TaAl₅ in Cm / HSE06 hybrid DFT / density of states N(E) averaged over approximately EF ± 0.2 eV: 0.298 states/eV per atom
ZrGe in Cmcm / r2SCAN meta-GGA / volume: 19 Å³/atom
TaAs in I4₁md / PET-OMAD-S (machine-learned potential) / compression modulus: 179 GPa
CoNi₃ in R3̄m / PET-OMat-S (machine-learned potential) (remark: without LO-TO splitting) / top zone-centre optical mode: 295 1/cm